Computed values

* ZrTiSi4 (Pmma): GGA-PBEsol density of states N(E) averaged over approximately E_F ± 0.4 eV 0.283 states/eV per atom
* BiRhSr (P21/m, monoclinic): PET-OMat-S (machine-learned potential) softest optical mode frequency at q = 0 (negative if unstable) 37.48 cm⁻¹
* Mo2V(001) surface (I4/mmm, tetragonal), film 13.8 angstroms in thickness: rev-vdW-DF2 work function φ 4.3 eV
* RhPt3 (Pm-3m), Pd substituting for Pt, 16.7% Pd: rSCAN density of states N(E) averaged over approximately E_F ± 0.4 eV 1.555 states/eV per atom